First-principles data

| Crystal | Space group | Case | Functional | ΔE_f [eV] |
|---|---|---|---|---|
| Al₂YLaO₆ | R32 | neutral Al antisite on the La site (Al_{La}), 40-atom supercell, referenced to the pure elements | SevenNet-l3i5+D3(BJ) (machine-learned potential) | 4.78 |
| Cu₂O | P4₂/nnm | neutral Cu vacancy (V_{Cu}), (001) biaxial strain ε = +0.8%, 24-atom cell, Cu-rich limit | DFT-PBEsol | 0.53 |